[vdW-DF2] CF on a (2×2)-O overlayer at fcc hollows on Ir(111), θ_O = 1/4 ML, undissociated, 0.98 molecules/nm² (remark: at best metastable, as a reacted form is lower in r2SCAN+rVV10; a bond of the surface opens): shortest bond from adsorbate C to surface O = 1.24 Å